Calculated properties

- amorphous GaZnO_x (Ga/Zn = 2/1), O atom (bonded to 1 Ga and 2 Zn at 1.83 to 1.98 Å), quenched structure 6, no defects: r2SCAN with semicore states (remark: such values missed their lab check; a learned potential made the glass) quadrupole coupling C_Q of ¹⁷O 5.32 MHz
- amorphous In-Ga-Zn oxide (In:Ga:Zn = 3:2:1), O atom (bonded to 2 In, 1 Ga and 1 Zn; 3.84 Å from the defect) at an O vacancy (charge 0; the missing O was bonded to 1 In, 1 Ga and 2 Zn; nearest metals In at 1.7 Å, Zn at 1.9 Å, Zn at 2.2 Å, Ga at 2.6 Å and In at 3.6 Å): r2SCAN (remark: such values missed their lab check; a learned potential made the glass; includes a lasting rearrangement of the glass) quadrupole coupling C_Q of ¹⁷O -2.75 MHz, field-gradient asymmetry η 0.56
- amorphous InGaO_x (In/Ga = 1/5), O atom (bonded to 3 Ga; 3.02 Å from the defect) at interstitial H (charge -1; as H on metal; nearest metals Ga at 1.6 Å, In at 2.1 Å, Ga at 3.0 Å, Ga at 3.0 Å and Ga at 3.3 Å): LAK on r2SCAN geometries (remark: such values missed their lab check; a learned potential made the glass; usually not the lowest form at this charge) quadrupole coupling C_Q of ¹⁷O 4.53 MHz
- amorphous GaZnO_x (Ga/Zn = 1/5), O atom (bonded to 1 Ga and 3 Zn; to 1 Ga and 2 Zn without the defect; 3.43 Å from the defect) at interstitial H (charge -1; as a hydroxyl; nearest metals Zn at 2.4 Å, Zn at 2.6 Å, Zn at 2.7 Å, Zn at 2.7 Å and Zn at 2.7 Å): HSE06 on r2SCAN geometries (remark: such values missed their lab check; a learned potential made the glass; metals trap two of the electrons, and in HSE06 such forms are almost never as stable as charge +1; includes a lasting rearrangement of the glass) quadrupole coupling C_Q of ¹⁷O -3.53 MHz
- amorphous In-Ga oxide (In:Ga = 1:2), O atom (bonded to 1 In and 2 Ga; 3.13 Å from the defect) at interstitial H (charge -1; as a hydroxyl; nearest metals Ga at 2.4 Å, In at 2.7 Å, Ga at 2.8 Å, Ga at 3.1 Å and Ga at 3.2 Å): HSE06 on r2SCAN geometries (remark: such values missed their lab check; a learned potential made the glass; metals trap two of the electrons, and in HSE06 such forms are almost never as stable as charge +1; includes a lasting rearrangement of the glass) quadrupole coupling C_Q of ¹⁷O 5.51 MHz
- amorphous InGaO_x (In/Ga = 3/1), O atom (bonded to 2 In and 1 Ga; 3.13 Å from the defect) at interstitial H (charge -1; as H on metal; nearest metals In at 1.7 Å, In at 2.1 Å, In at 2.9 Å, Ga at 3.0 Å and In at 3.6 Å): HSE06 on r2SCAN geometries (remark: such values missed their lab check; a learned potential made the glass; usually not the lowest form at this charge; includes a lasting rearrangement of the glass) quadrupole coupling C_Q of ¹⁷O 3.80 MHz
- amorphous In-Ga-Zn oxide (In:Ga:Zn = 1:3:6), O atom (bonded to 4 Zn; 3.17 Å from the defect) at interstitial H (charge -1; as a hydroxyl; nearest metals Zn at 2.2 Å, Zn at 2.4 Å, Ga at 2.4 Å, Zn at 2.7 Å and Zn at 2.8 Å): r2SCAN (remark: such values missed their lab check; a learned potential made the glass; metals trap two of the electrons, and in HSE06 such forms are almost never as stable as charge +1; includes a lasting rearrangement of the glass) quadrupole coupling C_Q of ¹⁷O -1.95 MHz, field-gradient asymmetry η 0.75
- a-InGaZnO (In:Ga:Zn = 3:1:2), O atom (bonded to 1 In and 2 Ga; 3.63 Å from the defect) at two interstitial H from a split H2 (charge 0; as one H on metal and a hydroxyl; the metals nearest to either H are Zn at 1.6 Å, Zn at 1.9 Å, Ga at 2.3 Å, Zn at 2.5 Å and In at 2.7 Å): LAK on r2SCAN geometries (remark: such values missed their lab check; a learned potential made the glass; includes a lasting rearrangement of the glass) quadrupole coupling C_Q of ¹⁷O 5.25 MHz
- amorphous InZnO_x (In/Zn = 1/2), O atom (bonded to 1 In and 3 Zn at 1.92 to 2.22 Å), quenched structure 5, no defects: LAK on r2SCAN geometries (remark: such values missed their lab check; a learned potential made the glass) quadrupole coupling C_Q of ¹⁷O 0.92 MHz
- amorphous InGaZnO4 of low density (5.53 g/cm³), O atom (bonded to 1 In and 2 Ga; 3.04 Å from the defect) at an O vacancy with one H 2.7 Å away (charge -1; as H on metal; the missing O was bonded to 1 Ga and 2 Zn; the metals nearest to the vacant site are Ga at 1.4 Å, Zn at 1.8 Å, Ga at 2.9 Å, Zn at 3.4 Å and Ga at 3.7 Å): r2SCAN (remark: such values missed their lab check; a learned potential made the glass; metals trap two of the electrons, and in HSE06 such forms are almost never as stable as charge +1) quadrupole coupling C_Q of ¹⁷O 5.01 MHz, field-gradient asymmetry η 0.33
- amorphous In-Zn oxide (In:Zn = 1:5), O atom (bonded to 1 In and 3 Zn; 2.75 Å from the defect) (the higher in coupling of 2 such) at an O vacancy holding two H (charge 0; as two H on metals; the missing O was bonded to 4 Zn; nearest metals Zn at 1.9 Å, Zn at 1.9 Å, Zn at 2.3 Å, Zn at 2.4 Å and Zn at 3.1 Å): LAK on r2SCAN geometries (remark: such values missed their lab check; a learned potential made the glass) quadrupole coupling C_Q of ¹⁷O 2.26 MHz
- amorphous Ga-Zn oxide (Ga:Zn = 5:1), O atom (bonded to 2 Ga and 1 Zn; to 3 Ga and 1 Zn without the defect; 2.38 Å from the defect) at an O vacancy (charge +2; the missing O was bonded to 3 Ga; nearest metals Ga at 2.2 Å, Ga at 2.4 Å, Ga at 2.5 Å, Ga at 2.5 Å and Ga at 2.8 Å): HSE06 on r2SCAN geometries (remark: such values missed their lab check; a learned potential made the glass; includes a lasting rearrangement of the glass; the sign means little, as η is near 1) quadrupole coupling C_Q of ¹⁷O -5.04 MHz
- a-InGaZnO (In:Ga:Zn = 4:1:1), O atom (bonded to 2 In and 2 Zn; 2.21 Å from the defect) at interstitial H (charge -1; as a hydroxyl; nearest metals Zn at 2.3 Å, In at 2.6 Å, In at 2.6 Å, Zn at 2.9 Å and In at 3.0 Å): LAK on r2SCAN geometries (remark: such values missed their lab check; a learned potential made the glass; it may ionize in a larger cell; metals trap two of the electrons, and in HSE06 such forms are almost never as stable as charge +1) quadrupole coupling C_Q of ¹⁷O 1.60 MHz
- amorphous GaZnO_x (Ga/Zn = 1/2), O atom (bonded to 1 Ga and 2 Zn; 3.50 Å from the defect) at an O vacancy holding one H (charge -1; as H on metal; the missing O was bonded to 1 Ga and 3 Zn; nearest metals Zn at 1.7 Å, Ga at 1.9 Å, Zn at 1.9 Å, Zn at 2.0 Å and Zn at 3.5 Å): HSE06 on r2SCAN geometries (remark: such values missed their lab check; a learned potential made the glass; it may ionize in a larger cell; metals trap two of the electrons, and in HSE06 such forms are almost never as stable as charge +1) quadrupole coupling C_Q of ¹⁷O 4.78 MHz
- amorphous InGaO_x (In/Ga = 1/1), O atom (bonded to 1 In and 2 Ga; 2.86 Å from the defect) at interstitial H (charge +1; as a hydroxyl; nearest metals Ga at 2.5 Å, In at 2.6 Å, In at 2.9 Å, Ga at 3.1 Å and Ga at 3.2 Å): LAK on r2SCAN geometries (remark: such values missed their lab check; a learned potential made the glass) quadrupole coupling C_Q of ¹⁷O 3.31 MHz
- amorphous-phase Ga2O3, O atom (bonded to 3 Ga; 2.53 Å from the defect) at interstitial H (charge -1; as a hydroxyl; nearest metals Ga at 2.4 Å, Ga at 2.5 Å, Ga at 2.7 Å, Ga at 2.7 Å and Ga at 2.8 Å): LAK on r2SCAN geometries (remark: such values missed their lab check; a learned potential made the glass; metals trap two of the electrons) quadrupole coupling C_Q of ¹⁷O 5.03 MHz